Computed values

PBEsol gives perovskite MgNaF3 in Pnma (+1.5% uniaxial strain along [100]) a conduction-band effective mass of 0.54 m_0.